| crystal | system | method | average O–Si bond length (2 bonds of the defect O, 64-site supercell, single k-point) [angstrom] |
|---|---|---|---|
| zinc-blende SiGe | O-Sb pair (Oᵢ–Sb_Si), ordered alloy, q = -1, point group Cs | HSE06 at r2SCAN's lattice | 1.743 |